r²SCAN gives the (010) surface of Zn3WN4 (Pmn21) a specific surface energy of 0.98 J/m².
r²SCAN predicts that the (010) surface of MnB (Cmcm) has a specific surface energy of 2.29 J/m².
r²SCAN predicts that the (100) surface plane of CuInS4Si (#82) has a specific surface energy of 0.47 J/m².
r²SCAN gives the (0001) surface plane of Al4C5Hf2 (#166) a specific surface energy of 1.17 J/m².
r²SCAN+rVV10 gives the (113) surface of PrNi2Bi2 (P4/nmm) (no spin) a specific surface energy of 0.97 J/m².
r²SCAN predicts that the (010) surface of Sb3S4Cl (Cc) has a specific surface energy of 0.09 J/m².
GGA-PBEsol gives the (20-21) surface plane of CrNbSi (#189) (NSP calculation) a specific surface energy of 2.88 J/m².
r²SCAN predicts that the (01-12) surface of ScCrO3 (R3c) has a specific surface energy of 1.54 J/m².